Calculated properties

1. supported Mo_6 cluster on bare MgO(100), no reaction with the surface: r2SCAN+rVV10 (remark: this method missed its lab check; the program warned about an electronic state; the flat form isn't level) energy of the heaped or upright form less the flat-lying form -1.35 eV
2. gas-phase dissociation Mo(CO)(PMe3) → Mo(CO) + PMe3: r2SCAN-D4//ωB97X-D3(BJ) (remark: not checked against measurements) bond dissociation energy at 0 K 1.68 eV